Calculated properties

formula; case; functional; remark; mean Born effective charge of V along a [e]; mean Born effective charge of V along b [e]; mean Born effective charge of V along c [e]; mean Born effective charge of O along a [e]; mean Born effective charge of O along b [e]; mean Born effective charge of O along c [e]
lanthanum- and vanadium-doped TiO₂ anatase (1 La and 1 V in place of titanium in 8 formula units); lowest arrangement found, stress-free, space group Cm, the ideal anatase cell's axes a ≤ b; PBEsol on r2SCAN+rVV10 geometries; "not checked against measurements; functionals give different space groups"; 3.72; 5.66; 4.97; -2.97; -3.00; -2.50
aluminum- and vanadium-doped TiO₂ anatase (1 Al and 1 V in place of titanium in 8 formula units); lowest arrangement found, stress-free, space group P2, the ideal anatase cell's axes a ≤ b; PBEsol on r2SCAN+rVV10 geometries; not checked against measurements; 6.08; 6.08; 6.62; -3.07; -3.07; -2.75